{"compound": "amorphous Se-Te-Ge (32 at.% Te and 18 at.% Ge, balance Se)", "method": "r2SCAN+rVV10", "remark": "a learned potential made the glass; this method failed its lab check; its conductivities tend to be low", "600 K thermal conductivity by the Allen-Feldman (AF) method [W m⁻¹ K⁻¹]": 0.126}
{"compound": "amorphous Se-Ge-Ga (23 at.% Ge and 17 at.% Ga, balance Se)", "method": "r2SCAN+rVV10", "remark": "a learned potential made the glass; this method failed its lab check; its conductivities tend to be low", "100 K thermal conductivity by the Allen-Feldman (AF) method [W m⁻¹ K⁻¹]": 0.172, "150 K thermal conductivity by the Allen-Feldman (AF) method [W m⁻¹ K⁻¹]": 0.187, "200 K thermal conductivity by the Allen-Feldman (AF) method [W m⁻¹ K⁻¹]": 0.194, "250 K thermal conductivity by the Allen-Feldman (AF) method [W m⁻¹ K⁻¹]": 0.197, "400 K thermal conductivity by the Allen-Feldman (AF) method [W m⁻¹ K⁻¹]": 0.201, "500 K thermal conductivity by the Allen-Feldman (AF) method [W m⁻¹ K⁻¹]": 0.202}
{"compound": "amorphous aluminum silicon hafnium magnesium oxide (Al0.33Si0.31Hf0.24Mg0.12O1.715)", "method": "r2SCAN+rVV10", "remark": "a learned potential made the glass; this method failed its lab check; its conductivities tend to be low", "100 K thermal conductivity by the Allen-Feldman (AF) method [W m⁻¹ K⁻¹]": 0.381, "150 K thermal conductivity by the Allen-Feldman (AF) method [W m⁻¹ K⁻¹]": 0.556, "200 K thermal conductivity by the Allen-Feldman (AF) method [W m⁻¹ K⁻¹]": 0.687, "250 K thermal conductivity by the Allen-Feldman (AF) method [W m⁻¹ K⁻¹]": 0.782, "400 K thermal conductivity by the Allen-Feldman (AF) method [W m⁻¹ K⁻¹]": 0.945, "500 K thermal conductivity by the Allen-Feldman (AF) method [W m⁻¹ K⁻¹]": 1.00}
{"compound": "amorphous Te-Ge-As-Se (29 at.% Ge, 21 at.% As and 8 at.% Se, balance Te)", "method": "r2SCAN+rVV10", "remark": "a learned potential made the glass; this method failed its lab check; its conductivities tend to be low", "100 K thermal conductivity by the Allen-Feldman (AF) method [W m⁻¹ K⁻¹]": 0.126, "150 K thermal conductivity by the Allen-Feldman (AF) method [W m⁻¹ K⁻¹]": 0.132, "200 K thermal conductivity by the Allen-Feldman (AF) method [W m⁻¹ K⁻¹]": 0.134, "250 K thermal conductivity by the Allen-Feldman (AF) method [W m⁻¹ K⁻¹]": 0.135, "400 K thermal conductivity by the Allen-Feldman (AF) method [W m⁻¹ K⁻¹]": 0.137, "500 K thermal conductivity by the Allen-Feldman (AF) method [W m⁻¹ K⁻¹]": 0.137}
{"compound": "amorphous aluminum titanium tellurium oxide (Al0.72Ti0.15Te0.13O1.64)", "method": "r2SCAN+rVV10", "remark": "a learned potential made the glass; this method failed its lab check; its conductivities tend to be low", "600 K thermal conductivity by the Allen-Feldman (AF) method [W m⁻¹ K⁻¹]": 1.40}
{"compound": "amorphous Hf-Al-O (cation ratio Hf:Al = 89:11)", "method": "r2SCAN+rVV10", "remark": "a learned potential made the glass; this method failed its lab check; its conductivities tend to be low", "100 K thermal conductivity by the Allen-Feldman (AF) method [W m⁻¹ K⁻¹]": 0.405, "150 K thermal conductivity by the Allen-Feldman (AF) method [W m⁻¹ K⁻¹]": 0.559, "200 K thermal conductivity by the Allen-Feldman (AF) method [W m⁻¹ K⁻¹]": 0.679, "250 K thermal conductivity by the Allen-Feldman (AF) method [W m⁻¹ K⁻¹]": 0.768, "400 K thermal conductivity by the Allen-Feldman (AF) method [W m⁻¹ K⁻¹]": 0.915, "500 K thermal conductivity by the Allen-Feldman (AF) method [W m⁻¹ K⁻¹]": 0.961}
{"compound": "amorphous Si-N-O (33 at.% N and 9 at.% O, balance Si, 2.595 g/cm3)", "method": "r2SCAN+rVV10", "remark": "a learned potential made the glass; this method failed its lab check; its conductivities tend to be low", "600 K thermal conductivity by the Allen-Feldman (AF) method [W m⁻¹ K⁻¹]": 1.06}
{"compound": "amorphous C45H45B10 at 2.194 g/cm³", "method": "r2SCAN+rVV10", "remark": "a learned potential made the glass; the glass is under strong stress; this method failed its lab check; its conductivities tend to be low", "100 K thermal conductivity by the Allen-Feldman (AF) method [W m⁻¹ K⁻¹]": 0.410, "150 K thermal conductivity by the Allen-Feldman (AF) method [W m⁻¹ K⁻¹]": 0.701, "200 K thermal conductivity by the Allen-Feldman (AF) method [W m⁻¹ K⁻¹]": 0.957, "250 K thermal conductivity by the Allen-Feldman (AF) method [W m⁻¹ K⁻¹]": 1.17, "400 K thermal conductivity by the Allen-Feldman (AF) method [W m⁻¹ K⁻¹]": 1.63, "500 K thermal conductivity by the Allen-Feldman (AF) method [W m⁻¹ K⁻¹]": 1.82}
{"compound": "amorphous Al27.5Hf12.4O48.1N12", "method": "r2SCAN+rVV10", "remark": "a learned potential made the glass; this method failed its lab check; its conductivities tend to be low", "600 K thermal conductivity by the Allen-Feldman (AF) method [W m⁻¹ K⁻¹]": 1.22}
{"compound": "amorphous La-Ti-O (cation ratio La:Ti = 80:20)", "method": "r2SCAN+rVV10", "remark": "a learned potential made the glass; this method failed its lab check; its conductivities tend to be low", "100 K thermal conductivity by the Allen-Feldman (AF) method [W m⁻¹ K⁻¹]": 0.424, "150 K thermal conductivity by the Allen-Feldman (AF) method [W m⁻¹ K⁻¹]": 0.558, "200 K thermal conductivity by the Allen-Feldman (AF) method [W m⁻¹ K⁻¹]": 0.647, "250 K thermal conductivity by the Allen-Feldman (AF) method [W m⁻¹ K⁻¹]": 0.706, "400 K thermal conductivity by the Allen-Feldman (AF) method [W m⁻¹ K⁻¹]": 0.792, "500 K thermal conductivity by the Allen-Feldman (AF) method [W m⁻¹ K⁻¹]": 0.817}
{"compound": "amorphous Hf80Zr20 oxynitride with 50% N", "method": "r2SCAN+rVV10", "remark": "a learned potential made the glass; this method failed its lab check; its conductivities tend to be low", "100 K thermal conductivity by the Allen-Feldman (AF) method [W m⁻¹ K⁻¹]": 0.415, "150 K thermal conductivity by the Allen-Feldman (AF) method [W m⁻¹ K⁻¹]": 0.565, "200 K thermal conductivity by the Allen-Feldman (AF) method [W m⁻¹ K⁻¹]": 0.681, "250 K thermal conductivity by the Allen-Feldman (AF) method [W m⁻¹ K⁻¹]": 0.767, "400 K thermal conductivity by the Allen-Feldman (AF) method [W m⁻¹ K⁻¹]": 0.908, "500 K thermal conductivity by the Allen-Feldman (AF) method [W m⁻¹ K⁻¹]": 0.952}
{"compound": "amorphous hafnium aluminum lanthanum titanium oxide (Hf0.39Al0.21La0.2Ti0.2O1.795)", "method": "r2SCAN+rVV10", "remark": "a learned potential made the glass; this method failed its lab check; its conductivities tend to be low", "600 K thermal conductivity by the Allen-Feldman (AF) method [W m⁻¹ K⁻¹]": 0.980}
{"compound": "amorphous titanium bismuth niobium oxide (Ti0.42Bi0.33Nb0.25O1.96)", "method": "r2SCAN+rVV10", "remark": "a learned potential made the glass; this method failed its lab check; its conductivities tend to be low", "600 K thermal conductivity by the Allen-Feldman (AF) method [W m⁻¹ K⁻¹]": 0.931}
{"compound": "amorphous Si20.2Al12.9Hf7.3O29.8N29.8", "method": "r2SCAN+rVV10", "remark": "a learned potential made the glass; this method failed its lab check; its conductivities tend to be low", "100 K thermal conductivity by the Allen-Feldman (AF) method [W m⁻¹ K⁻¹]": 0.361, "150 K thermal conductivity by the Allen-Feldman (AF) method [W m⁻¹ K⁻¹]": 0.560, "200 K thermal conductivity by the Allen-Feldman (AF) method [W m⁻¹ K⁻¹]": 0.714, "250 K thermal conductivity by the Allen-Feldman (AF) method [W m⁻¹ K⁻¹]": 0.831, "400 K thermal conductivity by the Allen-Feldman (AF) method [W m⁻¹ K⁻¹]": 1.04, "500 K thermal conductivity by the Allen-Feldman (AF) method [W m⁻¹ K⁻¹]": 1.11}
{"compound": "amorphous Te-Ge-As (24 at.% Ge and 20 at.% As, balance Te)", "method": "r2SCAN+rVV10", "remark": "a learned potential made the glass; this method failed its lab check; its conductivities tend to be low", "600 K thermal conductivity by the Allen-Feldman (AF) method [W m⁻¹ K⁻¹]": 0.129}
{"compound": "amorphous Al48Si24B19Zr9 oxide", "method": "r2SCAN+rVV10", "remark": "a learned potential made the glass; this method failed its lab check; its conductivities tend to be low", "100 K thermal conductivity by the Allen-Feldman (AF) method [W m⁻¹ K⁻¹]": 0.430, "150 K thermal conductivity by the Allen-Feldman (AF) method [W m⁻¹ K⁻¹]": 0.621, "200 K thermal conductivity by the Allen-Feldman (AF) method [W m⁻¹ K⁻¹]": 0.761, "250 K thermal conductivity by the Allen-Feldman (AF) method [W m⁻¹ K⁻¹]": 0.863, "400 K thermal conductivity by the Allen-Feldman (AF) method [W m⁻¹ K⁻¹]": 1.04, "500 K thermal conductivity by the Allen-Feldman (AF) method [W m⁻¹ K⁻¹]": 1.10}